GGA-PBEsol gives a neutral vacant Nb site (site 3 of 3) in Nb3MoN4 [Pmm2] (pure-element reservoirs, 32-atom supercell) a formation energy of 2.5 eV. PBE+D3(BJ) predicts that a neutral vacant vanadium site in MoVS4 [P-6m2] (pure-element reservoirs, 24-atom supercell) has a formation energy of 5.3 eV. r²SCAN predicts that a neutral vacant Hf site (site 1 of 3) in ordered Hf1.5Ti0.5CN [R3m] (pure-element reservoirs, 32-atom supercell) has a formation energy of 5.7 eV. rSCAN gives a neutral Zr-on-Fe antisite in C15 ZrFe2 [Fd-3m] (24-atom cell, Zr-rich) (remark: doubtful: it includes the strain energy of another functional's geometry) a formation energy of 2.1 eV. PBE+D3(BJ) predicts that a neutral Li vacancy (next to 4 Li and 4 Pb) in Li3Pb [Fm-3m] (32-atom cell, Pb-rich) (remark: doubtful: it includes the strain energy of another functional's geometry) has a formation energy of 0.8 eV. r²SCAN predicts that a neutral vacant In site in ordered In0.5Ga0.5Se [P4/mmm] (pure-element reservoirs, 32-atom supercell) (remark: doubtful: it includes the strain energy of another functional's geometry) has a formation energy of -0.3 eV. TPSS gives neutral Cu at an interstitial site in Ba2Ta2O7 [Imma] (pure-element reservoirs, 44-atom supercell) (remark: doubtful: it includes the strain energy of another functional's geometry) a formation energy of 3.3 eV. LDA gives a neutral native S interstitial in molybdenite (MoS2) [P6_3/mmc] (+0.75% biaxial (0001) strain, 24-atom supercell, Mo-rich conditions) a formation energy of 4.2 eV. GGA-PBEsol gives a neutral N vacancy (next to 4 Ta and 2 W) in TaWN2 [Pmm2] (32-atom cell, from the pure elements) a formation energy of 2.5 eV. GGA-PBEsol gives a neutral W antisite on the Ta site in TaWC2 [Pmm2] (pure-element reservoirs, 32-atom supercell) a formation energy of -0.1 eV. PET-OMat-S (machine-learned potential) predicts that a neutral Co antisite on the Si site (next to 3 Co, 1 Ni and 6 Si) in CoNi2Si6 [P-3m1] (pure-element reservoirs, 36-atom supercell) has a formation energy of 0.8 eV. PET-OMat-S (machine-learned potential) gives a neutral vacant Co site (next to 8 Co and 4 Nb) in ordered Ta0.5Nb0.5Co3 [P4/mmm] (pure-element reservoirs, 32-atom supercell) a formation energy of 1.8 eV.